{"compound": "thermal ALD of Ni on Ni(111) from Ni(acac)2, then H2", "system": "doses: 10 Pa for 2 s then 100 Pa for 10 s, with 5 s purges, acac: acetylacetonate", "method": "a mean-field microkinetic model on r2SCAN+rVV10//rev-vdW-DF2 (worse than guessing on published processes)", "remark": "this model missed its lab check; the model has no sink for the precursor's carbon, so any that stays limits growth; no growth of Ni; that may be false, as this functional puts deposition too far uphill", "net per-cycle Ni growth at 100 °C [atoms/nm²]": 0.00}